compound, space group, system, functional, remark, result
Pb2ZnS2Se, "Cmc2_1, #36", -0.5% (001) biaxial strain, r2SCAN, -, CBM effective mass 0.38 m0
Pb3SSeTe, P3m1, -, WC, doubtful, CBM effective mass 0.13 m0
MgCdSnPbS4, I-4, -, HSE06, -, "computed direct gap Eg,dir 1.682 eV; harmonic average of the effective mass of holes over crystal directions 0.731 m0"
CrHfF6, R-3, -, PBEsol, -, ΔEf -3.23 eV/atom
CrFe2Al, F-43m, -, PBEsol, doubtful; without LO-TO splitting, top zone-centre optical mode 390 cm⁻¹
211 MAX phase Ti2AlC, -, uniaxial strain ε = -3% along [1-100], r2SCAN, -, atomic volume 13.6 A^3/atom
indium monoselenide (InSe), -, two-dimensional crystal, PBE0@PBE, -, computed VBM–CBM gap 2.86 eV
Fe2Ru9Cu, "P4/mmm, #123", +0.75% (001) biaxial strain, r2SCAN, doubtful, atomic volume 13.4 A^3/atom
TaCo3Al2, "P4/mmm, #123", -, MACE-MPA-0 (machine-learned potential), without LO-TO splitting, top zone-centre optical mode 341 cm⁻¹
SrLi2O2, "I4_1/amd, #141", -, SevenNet-0+D3(BJ) (machine-learned potential), -, atomic volume 13.5 A^3/atom
Pd5NiSi6, C2/m, -, PBEsol, -, first-shell ⟨d⟩ at the Pd site 2.751 angstrom
plutonium diselenide (PuSe2), "P4/nmm, #129", "+1.5% (001) biaxial strain, out-of-plane dimension fixed", HSE06, -, computed VBM–CBM gap 0.00 eV
Mg4Pt2PdAg, R-3m, -, PET-OMat-S (machine-learned potential), -, single-crystal elastic constant C44 23.13 GPa; ν (Hill average) 0.385; longitudinal wave velocity of the polycrystalline aggregate 3.816 km/s; polycrystalline shear wave velocity 1.649 km/s; θD from the mean sound velocity 217.7 K
KGaPbS4, I-4, -, HSE06, -, atomic volume 30.1 A^3/atom
MgTaPd2, "Cmmm, #65", -, r2SCAN, -, density ρ 10.89 g/cm^3; avg. NN distance rNN 2.747 angstrom; a 7.423 angstrom; lattice constant b 11.88 angstrom; average distance from the Ta site to its 14 nearest neighbors 2.968 angstrom
Hf4AlC2Se, "P-6m2, #187", +0.75% (0001) biaxial strain, SG4, -, atomic volume 16.0 A^3/atom
Hg2PoTe, "P4/mmm, #123", uniaxial strain ε = +2% along [110], r2SCAN, -, a 4.403 angstrom; cell length c 6.127 angstrom; density ρ 10.32 g/cm^3; avg. NN distance rNN 3.063 angstrom; shortest Po–X distance (X in the first shell) 3.063 angstrom; maximum first-shell bond length around polonium 3.153 angstrom
AuZn5, "Amm2, #38", -, HSE06, doubtful: it includes the strain energy of another functional's geometry, energy relative to the Cmmm phase -22.67 meV per atom
TaNb2Co8Al, "R3m, #160", ferromagnetic, WC, doubtful, magnetic moment 0.00 μB/atom
Au2CuAlTe4, "Aem2, #39", at 0.5 GPa, r2SCAN, -, maximum first-shell bond length around copper 2.554 angstrom; ΔV/V0 -0.838 %
C6Al2Cl10N2S4, "P-1, #2", uniaxial strain ε = +1% along [001], r2SCAN+D4, doubtful, harmonic average of the effective mass of holes over crystal directions 3.192 m0
RbSc5Te8, "C2/m, #12", uniaxial strain ε = -2% along [100], r2SCAN, -, maximum first-shell bond length around rubidium 4.200 angstrom; average strain perpendicular to the loading direction 0.537 %
Cs2GeCl3Br, "I4mm, #107", -, MACE-MPA-0 (machine-learned potential), without LO-TO splitting, top zone-centre optical mode 176 cm⁻¹
FeV2TeO5, Cm, -, HSE06, -, computed VBM–CBM gap 0.00 eV
TiNbRh2Cu, Ama2, on the lattice of TiNbCo2Cu, GAM, -, computed VBM–CBM gap 0.00 eV
Hg2TeS, P4/mmm, -, LDA, -, density of electronic states g(E) within roughly 0.2 eV on either side of the Fermi level 0.491 states/eV per atom; mean magnitude of the group velocity on the Fermi surface 6.559 10⁵ m/s
IrRu4Ag3, "P3m1, #156", in the IrCo4Ag3 lattice, r2SCAN, -, density of electronic states g(E) within roughly 0.2 eV on either side of the Fermi level 0.610 states/eV per atom
BaSr2AlO4F, "I4/mcm, #140", "-2.4% (110) biaxial strain, out-of-plane dimension fixed", SevenNet-l3i5 (machine-learned potential), -, E(ε) − E(0) 12.73 meV per atom; avg. in-plane stress (+ = tension) -5.881 GPa
V2MoZrN4, "P-6m2, #187", -, PBEsol, -, computed VBM–CBM gap 0.00 eV
NiVO4, C2/m, -1.5% uniaxial strain along [010], r2SCAN+rVV10, -, density of electronic states g(E) within roughly 0.4 eV on either side of the Fermi level 0.190 states/eV per atom; DOS spin polarization near EF 91.15 %; largest atomic spin magnetic moment 0.909 Bohr magnetons
MnPtCoGe, "F-43m, #216", -, r2SCAN, -, ΔEf -0.37 eV/atom
TaPtS2Te2, P2/m, -, vdW-DF-cx, -, density of electronic states g(E) within roughly 0.2 eV on either side of the Fermi level 0.478 states/eV per atom